Simulation summary

GGA-PBEsol run on shandite Ni3Sn2S2, P = 5 GPa finished: relative volume variation = -4.900 %